DFT-PBEsol run on fcc Rh Σ3(111)[11̄0] symmetrical tilt grain boundary with Al solute, one solute atom per 0.75 nm² (remark: the same calculation in r2SCAN missed its lab check) finished: segregation energy at the most stable site, relative to a substitutional site in bulk Rh (negative = favorable segregation) = -0.08 eV